Calculated properties

With r²SCAN, we obtain for Bi2SbS2 (No. 12) a mean first-shell distance ⟨R⟩ for the Sb site of 2.812 Å.

With r²SCAN, we obtain for BaSb2O6 (No. 15) a mean first-shell distance ⟨R⟩ for the Sb site of 2.005 Å.

Calculations on Ba4AlInSn2Sb2 (Pm) with GGA-PBEsol yield a mean first-shell distance ⟨R⟩ for the Sb site of 2.795 Å.